DFT results

r²SCAN predicts that a Ti vacancy in a stack of monoclinic HfO2(001) between TiN(111) electrodes (in the outermost electrode layer at interface 1, site coordinated by 1 Hf, 3 N and 1 O, areal density 6.3×10¹³ cm⁻²) (remark: one site in one model; the defect moves or rebonds away from this site) has a minimum distance across the vacancy between its O and Hf neighbors of 2.15 Å.